Simulation summary

Q: What does DFT (r2SCAN) give for orthorhombic Cu₂GeMnS₂Te₂ (Fmm2)?
A: The size of the spin moment per manganese atom with spin-orbit interaction included is 4.16 μB.

Task: estimate the r2SCAN+rVV10 result for tetragonal AuGdTe₂ (P4̄2₁m).
Answer: size of the spin moment per gadolinium atom with spin-orbit interaction included 6.99 μB

Task: estimate the r2SCAN+U+rVV10 result for monoclinic Cl₆CuU (C2/m).
Answer: size of the spin moment per uranium atom with spin-orbit interaction included 1.02 μB and spin contribution to the total magnetic moment with SOC 0.93 μB per formula unit

Task: estimate the r2SCAN+U result for tetragonal K₂NiO₆Pu (I4/mmm).
Answer: size of the spin moment per nickel atom with spin-orbit interaction included 1.16 μB, size of the spin moment per plutonium atom with spin-orbit interaction included 1.12 μB and spin contribution to the total magnetic moment with SOC 2.01 μB per formula unit